Calculated properties

monoclinic hafnium(IV) oxide, lead dopant on a hafnium site, net spin 1 μB at charge -1 and 0 μB at charge -2 by HSE (remark: one charge is never the lowest (negative U); the host also self-traps holes; such barriers missed their lab check, and real ones can be far lower) → classical thermal barrier for hole capture from the 1D configuration-coordinate model, starting charge state -2 1.33 eV, Marcus hole-capture barrier, q = -2 1.01 eV